Simulation summary

[derived from r2SCAN and from the RPA on formation and cohesion (on r2SCAN's orbitals)] RhIrAl2 (space group P4/mmm): heat of formation per volume by the RPA = 12.71 kJ/cm³